Q: What does SevenNet-0 (machine-learned potential) give for BaSbO3 in R-3?
A: The compression modulus is 128 GPa.

Q: What does GAM give for Ta3WRu2 in P4/mmm?
A: The theoretical electronic band gap is 0.00 eV.

Task: estimate the PBEsol result for Na substituting for Ca in CaCuBN in P4/nmm (1 in 8).
Answer: N(E) within ~0.4 eV of E_F 0.279 states/eV per atom

Task: estimate the HSE06 result for a neutral missing copper atom (v_Cu) in SrPtCuAs2 in P4/nmm (supercell size: 30 atoms, reference: pure elements) (remark: doubtful: it includes the strain energy of another functional's geometry).
Answer: formation energy E_f 0.80 eV

Task: estimate the PBEsol result for CsKMoOF5 in Imm2.
Answer: theoretical electronic band gap 1.05 eV

Task: estimate the PET-OMAD-S (machine-learned potential) result for InGaAl4Sb4As2 in Cm.
Answer: volume per atom 27.7 Å^3/atom

Q: What does r2SCAN give for the (11-20) facet of MgHf2C in R3m (8.1 Å slab)?
A: The surface energy γ is 2.06 J/m².

Task: estimate the rMS-RPBEl result for Yb2AgAuIn4 in Amm2.
Answer: volume per atom 23.5 Å^3/atom